{"compound": "Ga2Ni4ScY", "space_group": "P-6m2", "method": "r2SCAN+rVV10", "volume [Å^3/atom]": 15.1}
{"compound": "SnAlAg2", "space_group": "P4/mmm", "method": "DFT-r2SCAN", "volume [Å^3/atom]": 19.0}
{"compound": "Zn2C", "space_group": "P-3m1", "method": "PET-MAD-S 1.6 (machine-learned potential)", "softest optical mode frequency at q = 0 (negative if unstable) [cm⁻¹]": 170.1}
{"compound": "PNO", "space_group": "I212121", "system": "-0.8% uniaxial strain along [100]", "method": "DFT-PBEsol", "E(ε) − E(0) [meV/atom]": 0.228, "uniaxial tensile stress (negative in compression) [GPa]": -0.724}